Formula  Symmetry  Case  Functional  Remark  Magnetic moment [Bohr magnetons per atom]
magnesium vanadium fluoride MgVF6  No. 12  +2% isotropic strain within the (100) plane  DFT-r2SCAN  -  0.12
intermetallic Fe2CoNi  No. 123  -  WC  -  1.93
TaCoPtAl  F-43m  -  vdW-DF-cx  -  0.29
intermetallic Fe3Pd  No. 10  -  rev-vdW-DF2  -  2.09
C18H19F2FeN6O3S2  No. 9  -  DFT-HSE06  -  0.10
intermetallic MnPdNiGa  No. 119  -  SCAN  -  1.08
V4MoSi3C8  No. 156  using the Ta4MoSi3C8 cell parameters  DFT-PBEsol  -  0.01
intermetallic TiCo2  No. 141  -  TASK  doubtful  0.37
Ir5Co  Amm2  spins up-down-up-down  DFT-PBEsol  doubtful  0.00
intermetallic MnPtCu2  No. 123  at 2.5 GPa  DFT-r2SCAN  -  1.17
intermetallic CoCuAuNi2  No. 99  -  DFT-PBEsol  -  0.50
Tl4MnSnF12  R-3m  +1% biaxial strain in the (0001) plane  DFT-PBEsol  -  0.17